When a Zr dopant on a Si site complexed with the Na interstitial in alpha-quartz SiO2 (P3_221) (charge 0, spin 1/2, about C1 symmetry, nucleus: Na with 6 O at 2.14 to 2.47 Å, part of the defect, 3.16 Å from the atom with the most spin) is calculated with DD-PBE0 on HSE06 geometries (remark: this charge is never the stable one), the net spin on the atom (in its Voronoi cell) is 0.003 electrons.